Simulation summary

r2SCAN+rVV10 predicts that Sr-terminated orthorhombic perovskite-structured SrHfO3(101) covered by Ni(111) (remark: this method failed a lab check: a work of adhesion's change between two substrates) has a work of separation of 1.45 J/m², a work of adhesion (at most twice the metal's surface energy) of 1.45 J/m² and a contact angle of 114 degrees.

r2SCAN+rVV10 gives Pm-3m Pd3Sn(110) on Fm-3m Co2FeAl(110) a work of separation of 3.72 J/m², a shortest distance across of 2.48 Å and a contact potential of -0.54 eV.

r2SCAN+rVV10 predicts that ZnTe(110)/SiGe(110) has a work of separation of 1.14 J/m², a shortest distance across of 2.36 Å and an interface dipole of -0.57 eV.

r2SCAN+rVV10 predicts that PtSb(10-10)/Na2O(111) (remark: this method failed a lab check: work of separation) has a work of separation of 0.55 J/m².

r2SCAN+rVV10 gives R-3m As(0001) on Pm-3m NbRh3(100) a work of separation of 2.46 J/m², a shortest distance across of 2.37 Å and a contact potential of -0.11 eV.

r2SCAN+rVV10 gives I4mm BaSrTi2O6(110) [perovskite (100)] on R-3m NaN3(01-12) a work of separation of 0.78 J/m², a shortest distance across of 2.31 Å and an interface dipole of 1.30 eV.

r2SCAN+rVV10 gives I4/mmm Ca2ZnN2(001) on R-3m Cs2O(0001) a work of separation of 0.26 J/m², a shortest distance across of 3.42 Å and an interface dipole of 0.20 eV.

r2SCAN+rVV10 predicts that Pd20Te7(11-20)/Ta(110) has a work of separation of 4.17 J/m², a shortest distance across of 2.62 Å and a contact potential of -0.08 eV.

r2SCAN+rVV10 predicts that RuSb2(110)/ScNiBi(110) has a work of separation of 1.69 J/m², a shortest distance across of 2.40 Å and an interface dipole of 0.41 eV.

r2SCAN+rVV10 predicts that P-3m1 Pr2O3(01-11) on P4/nmm LaOF(101) has a work of separation of 1.33 J/m², a shortest distance across of 2.44 Å and an interface dipole of -0.47 eV.

r2SCAN+rVV10 gives MnP-structured NiSi(011) covered by Tl(0001) a work of separation of 1.48 J/m², a work of adhesion (at most twice the metal's surface energy) of 0.94 J/m², a contact angle of 0 degrees and a spacing of 2.16 Å.

r2SCAN+rVV10 predicts that ThH2-structured Pt2Si(100) covered by Pt3Sn(111) has a work of separation of 3.08 J/m², a work of adhesion (at most twice the metal's surface energy) of 3.08 J/m², a contact angle of 37 degrees and a spacing of 2.10 Å.

r2SCAN+rVV10 gives SrMoO4(001)/Cu2ZnGeSe4(001) a work of separation of 0.64 J/m², a shortest distance across of 2.17 Å and an interface dipole of -0.58 eV.

r2SCAN+rVV10 gives R-3m Ba2PCl(10-14) on P3121 Te(10-10) a work of separation of 0.85 J/m², a shortest distance across of 2.50 Å and an interface dipole of -1.72 eV.

r2SCAN+rVV10 gives P63/mmc VP(10-10) on P42/nmc Nb4O5(100) a work of separation of 2.95 J/m², a shortest distance across of 1.72 Å and a contact potential of 0.73 eV.

r2SCAN+rVV10 predicts that P63/mcm Hf5Si3(10-10) on Pm-3m VRh3(110) has a work of separation of 5.93 J/m², a shortest distance across of 2.31 Å and a contact potential of 0.00 eV.

r2SCAN+rVV10 gives PbI2(0001) [4H polytype]/GaP(111)B a work of separation of 0.24 J/m², a shortest distance across of 2.87 Å and an interface dipole of -0.84 eV.

r2SCAN+rVV10 gives Se(10-10)/cubic CdS(111)A a work of separation of 0.37 J/m², a shortest distance across of 2.95 Å and an interface dipole of -0.33 eV.

r2SCAN+rVV10 gives ZrW2(110)/cubic CdSe(110) (remark: this method failed a lab check: work of separation) a work of separation of 2.33 J/m².

r2SCAN+rVV10 predicts that Ni3Se2(10-11)/CoSn(10-10) has a work of separation of 1.73 J/m², a shortest distance across of 2.31 Å and a contact potential of 0.26 eV.

r2SCAN+rVV10 gives AgGaS2(110)/Zr2N2S(0001) a work of separation of 0.60 J/m², a shortest distance across of 1.98 Å and an interface dipole of 0.81 eV.

r2SCAN+rVV10 gives Fd-3m LuRh2(110) on Ia-3 In2O3(110) (remark: this method failed a lab check: work of separation) a work of separation of 3.72 J/m².

r2SCAN+rVV10 gives PdCu3(111)/YZn(111) a work of separation of 3.37 J/m², a shortest distance across of 2.44 Å and a contact potential of 1.19 eV.

r2SCAN+rVV10 gives MoN(10-10)/LaSeF(10-10) (remark: this method failed a lab check: work of separation) a work of separation of 1.01 J/m².

r2SCAN+rVV10 predicts that Fm-3m PrH2(111) on Fm-3m Co(111) has a work of separation of 2.41 J/m², a shortest distance across of 1.71 Å and a contact potential of -2.13 eV.

r2SCAN+rVV10 gives CrB-structured VB(111) covered by Mo(110) a work of separation of 5.28 J/m², a work of adhesion (at most twice the metal's surface energy) of 5.28 J/m², a contact angle of 56 degrees and a spacing of 1.72 Å.

r2SCAN+rVV10 gives Ti5Si4(100)/SiTe2(0001) a work of separation of 2.13 J/m², a shortest distance across of 2.45 Å and a contact potential of -1.14 eV.

r2SCAN+rVV10 predicts that BaTiF6(11-20)/ZnTe(110) has a work of separation of 0.14 J/m², a shortest distance across of 2.48 Å and an interface dipole of -0.12 eV.

r2SCAN+rVV10 gives Ta(110)/TiTe2(0001) a work of separation of 1.87 J/m², a shortest distance across of 2.76 Å and a contact potential of -0.05 eV.

r2SCAN+rVV10 gives ScAs(100)/FePt(001) a work of separation of 3.10 J/m², a shortest distance across of 2.61 Å and a contact potential of -0.21 eV.

r2SCAN+rVV10 gives MnP-structured NiSi(111) covered by Pb(001) a work of separation of 1.46 J/m², a work of adhesion (at most twice the metal's surface energy) of 0.93 J/m², a contact angle of 0 degrees and a spacing of 1.88 Å.

r2SCAN+rVV10 predicts that CuGaS2(101)/BeO(11-20) has a work of separation of 0.31 J/m², a shortest distance across of 2.13 Å and an interface dipole of 0.71 eV.